W7MoSe16 (P-6m2), holes in the valence band by r2SCAN + spin-orbit coupling (remark: The undoped crystal's own electrons and holes change the coefficient by 10 μV/K or more up to 10¹⁸ per cm³ at 900 K, and the second set's often at heavier doping and lower temperature too. Those values hang on the gap, and on giving electrons and holes the same relaxation time. r2SCAN usually makes a gap too narrow. HSE06 gives these bands a gap of 1.40 eV) -> Seebeck coefficient α for a doping density of 1e+18/cm³ at 900 K 559 μV K⁻¹, Seebeck coefficient α for a doping density of 1e+19/cm³ at 900 K 459 μV K⁻¹, Seebeck coefficient α for a doping density of 1e+20/cm³ at 900 K 268 μV K⁻¹, Seebeck coefficient α for a doping density of 1e+21/cm³ at 900 K 98 μV K⁻¹
monoclinic Li2ZrO3, conduction electrons by HSE06 + spin-orbit coupling -> Seebeck coefficient α for a doping density of 1e+18/cm³ at 900 K -663 μV K⁻¹, Seebeck coefficient α for a doping density of 1e+19/cm³ at 900 K -466 μV K⁻¹, Seebeck coefficient α for a doping density of 1e+20/cm³ at 900 K -277 μV K⁻¹, Seebeck coefficient α for a doping density of 1e+21/cm³ at 900 K -129 μV K⁻¹